Q: What does rev-vdW-DF2 give for gold gallium chloride (AuGaCl4) (space group P-1, No. 2) (in the unit cell of HgGaCl4)?
A: The electron effective mass m* is 0.79 m₀.

Task: estimate the DFT (r2SCAN) result for barium strontium oxide (BaSr2O3) (space group C2/m, No. 12) (remark: doubtful).
Answer: electron effective mass m* 0.52 m₀

Q: What does DFT-PBEsol give for AgLiCdSiSe4 (space group I-4, No. 82)?
A: The electron effective mass m* is 0.16 m₀.

Q: What does PBEsol+D3(BJ)-ATM give for SrGeF6 (strontium hexafluorogermanate) (space group Fm-3m, No. 225)?
A: The electron effective mass m* is 0.66 m₀.

Task: estimate the r2SCAN+D3(BJ) result for C6H3Cl3 (space group C2/c, No. 15).
Answer: electron effective mass m* 3.62 m₀

Task: estimate the hybrid DFT (HSE06) result for CsZnCoH6 (space group P312) (at 3 GPa) (remark: doubtful).
Answer: electron effective mass m* 0.85 m₀

Task: estimate the DFT-PBEsol result for yttrium scandium aluminum nitride (YScAl2N4) (space group I-4m2, No. 119) (remark: doubtful).
Answer: electron effective mass m* 0.35 m₀

Q: What does SCAN give for delafossite InAgO2 (space group R-3m) (+2.25% shear strain between [1-100] and [11-20])?
A: The electron effective mass m* is 0.31 m₀.

Task: estimate the DFT-PBEsol result for Ag2Mo2O7 (space group P-1) (+2% biaxial strain in the (100) plane).
Answer: electron effective mass m* 1.27 m₀

Task: estimate the DFT-PBEsol result for cesium indium chloride (Cs2InCl5) (space group P4/mmm, No. 123) (-0.5% [100] uniaxial strain).
Answer: electron effective mass m* 0.61 m₀

Task: estimate the DFT (r2SCAN) result for In3Ga4P6As (space group Cm).
Answer: electron effective mass m* 0.09 m₀

Task: estimate the DFT-PBEsol result for Mg4MnSTe4 (space group I-4, No. 82) (remark: doubtful).
Answer: electron effective mass m* 1.76 m₀

Task: estimate the hybrid DFT (HSE06) result for SrZnO2 (strontium zinc oxide) (space group R-3m, No. 166) (biaxial ε_∥ = -1%, (10-10) plane).
Answer: electron effective mass m* 0.54 m₀

Task: estimate the AK13 result for cesium aluminum sulfide (CsAlS2) (space group R-3m, No. 166).
Answer: electron effective mass m* 0.48 m₀

Q: What does rVV10 give for C5H7Cl2N5 (space group Pnma)?
A: The electron effective mass m* is 2.24 m₀.

Q: What does HSE06+D3(BJ) give for C8H18N2S4 (space group C2/m, No. 12)?
A: The electron effective mass m* is 1.45 m₀.